First-principles data

C2H2* → 2 CH* on B-precovered Ir(111) (23.3 B/nm²), in-plane cell area 1.03 nm² | harmonic transition-state theory on r2SCAN+rVV10//rev-vdW-DF2 (remark: the same calculation in rev-vdW-DF2 missed its lab check on clean surfaces' barriers; the saddle has no imaginary mode on a rigid slab; the surface itself rearranges; the layer rearranges into a higher form than its reference, and a lower one may exist; the search may have missed a lower arrangement of the layer) | log10 γ at 300 °C, γ = reaction probability per gas-surface collision: 0.0
alpha-Al2O3 (R-3c), interstitial Fe, in the growth that favours it most, with chemical potentials relative to the elements of 0 eV for Fe | r2SCAN with HSE06 band edges (remark: a lower state may be missing; the defect may not keep this charge in a larger cell; an unsure finite-size correction; not checked against measurements) | defect formation energy ΔH_D,q (q = +5, E_F = E_V): -4.43 eV
hydrogen-passivated silicon (001) 2×1 surface at −3.0% strain parallel to the surface, reaction H* + H* → H2(g) (recombinative desorption; both atoms leave one Si atom) with both atoms from the first of two neighbouring top atoms that aren't dimerised (SiH-H and SiH-H), A = 2.22 nm² per surface cell | transition-state theory on r2SCAN+rVV10 (remark: this method missed its lab check on barriers) | log10 of the rate coefficient for crossing the barrier, in s⁻¹, at 400 °C: -0.6 | log10 of the rate coefficient for crossing the barrier, in s⁻¹, at 600 °C: 3.0 | log10 of the rate coefficient for crossing the barrier, in s⁻¹, at 800 °C: 5.2 | log10 of the rate coefficient for crossing the barrier, in s⁻¹, at 1000 °C: 6.8
single Zn atom on suspended graphene with a one-ring pore (six C atoms removed) and O substituted at its 6 rim sites, adsorbed state, relaxed | r2SCAN+rVV10 | Bader effective charge of Zn, positive for electron loss: 0.04 e | m_Hirshfeld(Zn): 0.00 Bohr magnetons | M_tot: 0 Bohr magnetons | shortest Zn-O distance: 3.51 Å
rock salt GaN with Ca on 12.5% of the cation sites and Hf on 12.5% of the cation sites, stress-free, one quasi-random Ga36Ca6Hf6N48 cell | HSE06 on r2SCAN+rVV10 geometries (remark: this method missed its lab check) | calculated band gap (counting any defect levels): 2.89 eV
bare Cu(111) slab, bis(cyclopentadienyl)dihydridomolybdenum adsorbed, 0.88 nm² periodic slab, gas held at 10 Pa | transition-state theory on rev-vdW-DF2//r2SCAN+rVV10 (remark: this method missed its lab check on desorption) | log10 θ_mol,eq (fractional, non-reactive) at 250 °C: -2.9
a-InGaZnO4 model prepared by cooling at 3 K/ps, O atom (bonded to 2 In, 1 Ga and 1 Zn; 3.79 Å from the defect) at interstitial H (charge -1; as a hydroxyl; nearest metals Ga at 2.4 Å, In at 2.5 Å, In at 2.8 Å, In at 3.2 Å and Zn at 3.3 Å) | HSE06 on r2SCAN geometries (remark: such values missed their lab check; a learned potential made the glass; it may ionize in a larger cell; metals trap two of the electrons, and in HSE06 such forms are almost never as stable as charge +1; includes a lasting rearrangement of the glass) | ¹⁷O quadrupole coupling constant (C_Q): -3.62 MHz
otherwise H-covered Si0.25Ge0.75(001)-2×1, band of the rock of GeH3 bonded to Si (mixed with the motion of the slab's own bonds; 4 modes per cell) at the reacting site after the step Ge2H6(g) → GeH3* + GeH3* (at the two atoms of one dimer (bare Si and bare Si)), 2.5 nm² cell | r2SCAN+rVV10 (remark: the product may have lower forms) | lowest harmonic frequency in the band: 463 cm⁻¹ | ω_harm (highest mode of the band): 487 cm⁻¹
gaseous PH2(CF3)⁺, doublet, cation of: (trifluoromethyl)phosphine | ωB97X-D3(BJ) | center-to-ligand P-H separation: 1.405 Å | R_P–C: 1.916 Å | C-P-H bond angle: 111 deg | angle subtended at P by two H atoms: 111 deg
LuNi2B2C (I4/mmm), r2SCAN structure | DFT-PBEsol | ⟨v_F⟩: 4.35 ×10⁵ m/s
amorphous In-Ga-Zn oxide (In:Ga:Zn = 1:1:2), In atom (bonded to 6 O at 2.10 to 2.39 Å), defect-free, quenched sample 1 | LAK on r2SCAN geometries (remark: such values missed their lab check, which had only other elements; a learned potential made the glass) | ¹¹⁵In nuclear quadrupole coupling constant (C_Q): -104 MHz
Y-substituted rutile TiO2 with interstitial hydrogen (16-f.u. supercell, 1 Y_Ti, 1 H_i), most stable configuration found, fully relaxed cell, P1 symmetry, parent rutile axes a ≤ b, monodomain response at 0 K and fixed strain | DFT (LDA) (remark: the same calculation in r2SCAN+rVV10 missed its lab check; the rutile cell can't hold a distortion that may lower it; the cell is polar, so this may be a frozen ferroelectric's response; undoped rutile TiO2 comes out much too soft) | lowest principal static k-value: 135 | intermediate principal component of the diagonalized static dielectric tensor: 170 | static dielectric constant κ along the highest-permittivity principal axis: 254